crystal; symmetry; case; theory; result
hexagonal CrN2; P6_3/mmc; W substituting for Cr (WCr), 1 in every 18 substituted; HSE; "theoretical widest gap near the Fermi level 0.750 eV; theoretical gap between filled and empty levels 0.750 eV"
monoclinic AlO4W; C2/m; Rh substituting for Al (RhAl), 1 in every 6 substituted; r²SCAN; substitution energy 6.04 eV
tetragonal MgSn9Y2; P4/mmm; neutral H interstitial defect (H_i), 24-atom supercell; BEEF-vdW; density of states within about 0.4 eV of the Fermi level 0.485 states/eV per atom
orthorhombic CuLaS3Sr; Cmcm; -; GGA-PBEsol; volume 22.8 Å³ per atom